the reaction Ru(PhEt)(chd)* → Ru(cyclo[C(CHCH3)CHCHCHCHCH])(chd)* + H* on Ru(0001) precovered with 7.5 CO per nm², 1.59 nm² cell, PhEt: ethylbenzene, chd: 1,3-cyclohexadiene
functional: harmonic transition-state theory on RPBE//rev-vdW-DF2
remark: the barrier may be too high, as the path starts above the reactants' lowest state; may be too fast, as any rise to the separated fragments isn't counted; the reactant is unbound in this method, so this means little
log10(k_1/s⁻¹), forward step, T = 200 °C: 4.8
log10(k_1/s⁻¹), forward step, T = 300 °C: 6.3
log10(k_1/s⁻¹), forward step, T = 400 °C: 7.4

In–P bond cleavage in In(OH)2(H2O)-PH2 (a cluster model of InP) by HF in aqueous solution, 1 further explicit water, etchant at 1 mol/L, an alternative to the lowest path found, a path on which the metal first binds the new group
functional: ωB97M-V/C-PCM//B3LYP-D4
remark: this method missed its lab check; the metal has fewer neighbors than in many solids, so may react far more easily than its film; the metal may hold too few waters; ωB97M-V's barriers on metals are below measured ones
effective activation Gibbs energy at 25 °C (maximum rise above the lowest preceding minimum, reactants included): 96.4 kJ/mol

alpha-quartz SiO2, Al_Si–F_i, net spin 1 μB at charge -1 and 0 μB at charge -2
functional: HSE06
remark: it has rearranged away from the named sites; the pair isn't bound at some charges
total mass-weighted distortion ΔQ (-1/-2): 2.75 amu^½ Å
largest single-atom relaxation between charge states -1 and -2: 0.26 angstrom

second intermediate in the aqueous cleavage of the Ge-Ge bond of Ge(OH)3-GeH3 (a cluster model of germanium) by HF2⁻ with NH4⁺, 3 further explicit waters, etchant at 1 mol/L, its parts already together, associative path; at this point: with the bond broken and a new group on the center
functional: B3LYP-D4/C-PCM
d(Ge–Ge) for the bond to the leaving group: 4.192 angstrom
length of the new Ge-F bond: 1.761 angstrom
angle θ between the newly formed bond and the bond to the leaving group (LG): 85 degrees

bimolecular gas-phase exchange RuCl4 + SiH2Cl2 → RuHCl3 + SiHCl3
functional: PBE0-D3(BJ)//ωB97X-D3(BJ)
remark: not checked against measurements; a ground state's spin is unsure
enthalpy of the singlet transition state relative to the separated reactants at 298 K: 50.0 kJ/mol

RhAl in Pm-3m, Cd on Al's site
functional: RPBE on r2SCAN geometries
remark: not checked against measurements
solution energy of Cd relative to bulk Cd and bulk Al: 2.03 eV

corundum (Al2O3), Si_Al–Zr_Al, charge +1, spin 1/2, about C1 symmetry, nucleus: Zr with 6 O at 1.99 to 2.19 Å, part of the defect and with the most spin
functional: r2SCAN on HSE06 geometries
remark: not checked against measurements; this charge is never the stable one
quadrupolar coupling constant of ⁹¹Zr: -45.6 MHz

bulk crystalline HfF4 in C2/c, etch reaction HfF4(s) + 4 H2O(g) → Hf(OH)4(g) + 4 HF(g)
functional: HSE06-D3(BJ)//r2SCAN+rVV10
remark: only r2SCAN+rVV10 has a lab check's verdict
net reaction energy per atom removed: 4.50 eV

Co in Fm-3m, No. 225, in tension along [111], other stresses relaxed
functional: PBEsol
remark: past the first instability in PBEsol
magnetic moment per 1-atom cell at 27.5% tensile strain: 1.76 Bohr magnetons
magnetic moment per 1-atom cell at 30% tensile strain: 1.77 Bohr magnetons
magnetic moment per 1-atom cell at 32.5% tensile strain: 1.77 Bohr magnetons

bimolecular gas-phase exchange WH2Br3 + SiH4 → WH3Br2 + SiH3Br
functional: ωB97X-D3(BJ)
internuclear separation of the reacting W–Br bond in the first reactant: 2.41 angstrom
Mayer's bond order for the reacting tungsten-bromine bond in the first-listed reactant: 1.13
W partial charge in the first reactant (Hirshfeld scheme): 0.35 e
internuclear distance of the reacting Si–H bond in the second reactant: 1.48 angstrom
MBO(Si–H) for the reacting bond in the second reactant: 0.96
q(Si) (Hirshfeld, second reactant): 0.29 e

gaseous GeCl(NMe2)2, name: chlorobis(dimethylamido)germanium
functional: binary-encounter-Bethe (BEB) theory on G0W0 levels//ωB97X-D3(BJ)
remark: not checked against measurements
total EI cross section (8 eV): 0.00404 Å²
total EI cross section (10 eV): 0.530 Å²
total EI cross section (12 eV): 1.52 Å²
total EI cross section (15 eV): 4.09 Å²
total EI cross section (20 eV): 9.56 Å²
total EI cross section (30 eV): 17.3 Å²

the reaction SiH3Cl* → SiH3* + Cl* on Si-terminated MnP-type RhSi(011) (axes b < a < c) precovered with 12.6 Si per nm², 1.58 nm² cell
functional: rev-vdW-DF2
remark: not checked against measurements; the surface itself rearranges; the search may have missed a lower arrangement of the layer
reaction energy for separately adsorbed reactants and products: -0.81 eV

amorphous In-Ga-Zn-O (In:Ga:Zn = 10:1:1), In atom (bonded to 5 O at 2.08 to 2.20 Å), defect-free, quenched sample 5
functional: r2SCAN with semicore states
remark: such values missed their lab check, which had only other elements; a learned potential made the glass
¹¹⁵In nuclear quadrupole coupling constant (C_Q): 286 MHz

acid dissociation [Ru(CH2N5)(H2O)5]⁺ ⇌ [Ru(CH2N5)(OH)(H2O)4] + H⁺ in water, ligand, in any protonation state: 5-aminotetrazolate
functional: ωB97M-V/SMD//B3LYP-D4 with no outer waters and a literature proton hydration energy
remark: this method missed its lab check; the method's mean absolute error on like measurements is 4.1 log units
pKa (25 °C): 10.3
standard Gibbs free energy of reaction at 25 °C: 58.8 kJ/mol

beta-Si3N4 (0001) (clean surface), O atom (bonded to C, and to Si of the surface; one of 3 alike) of intact adsorbed W(CO)6, coverage 0.67 per nm²
functional: HSE06 ΔSCF on r2SCAN+rVV10 geometries
remark: its lab check passed, but had no case like this; the surface is metastable, as it has a lower form
O 1s core ionization energy (relative to the vacuum level of the surface with no adsorbate, calibrated using one experimental peak): 537.05 eV

bare θ-TaN(0001), ending in Ta, surface Ta atom (bonded to 3 N, and to Ru of the adsorbate; level with the adsorbate-free surface's top heavy atom; one of 3 alike) beside reacted RuO4 (split into Ru (on Ta) and 4 × O (on Ta)), coverage 1.12 per nm²
functional: RPBE ΔSCF on r2SCAN+rVV10 geometries
remark: its lab check passed, but had no case like this; the surface is metastable, as it has a lower form; other products may be lower
Ta 4f7/2 BE shift from the substrate signal: -0.59 eV